* Rb2N3I [P4/mbm, no. 127], (100) surface plane, d_slab = 15.5 Å: MS1 calculated smallest direct gap 4.384 eV
* BiF2Cl [Cmcm], (001) surface, 3.6 Å film: r2SCAN E_vac − E_VBM 8.31 eV
* AlIn2Sb3 [Cmc21, no. 36], (100) surface plane, d_slab = 8.9 Å: HISS workfunction 4.66 eV
* ε-TiO, Pb-on-Ti substitution (PbTi) (3-fold site), 1 out of 18: LDA (remark: doubtful: it includes the strain energy of another functional's geometry) substitutional energy 4.96 eV
* WAu9Sn2 [R3], far pair: MS-PBEl density of states within about 0.4 eV of the Fermi energy 0.475 states/eV per atom
* InAg2Au [I-4m2, no. 119], (100) surface plane, d_slab = 4.2 Å: r2SCAN+rVV10+SOC workfunction 4.36 eV
* TaB2 [P-3m1, no. 164], Re-on-Ta substitution (ReTa), 1 out of 18: vdW-DF3-opt1 density of states within about 0.4 eV of the Fermi energy 0.346 states/eV per atom
* Cu2Ag [Fd-3m, no. 227], neutral Ag monovacancy (VAg), 24-site supercell, μ_Ag at the Ag-rich limit: HSE06 (remark: doubtful: it includes the strain energy of another functional's geometry) formation enthalpy 1.33 eV
* NbYAsO [P4/nmm, no. 129]: PBEsol density of states within about 0.4 eV of the Fermi energy 0.409 states/eV per atom
* CaGa2SiN4 [I-42m], (100) surface, 12.3 Å film: HSE06 γ_surf 2.36 J m-2
* C15 Cr2Ti, Sb-on-Ti substitution (SbTi), 1 out of 8: LDA density of states within about 0.4 eV of the Fermi energy 0.707 states/eV per atom
* BiInRb2I6 [R3, no. 146], Br-on-I substitution (BrI) (site 2 of 2), 1 out of 24: HSE06 calculated largest gap near E_F 1.823 eV, calculated energy gap between occupied and unoccupied states 1.823 eV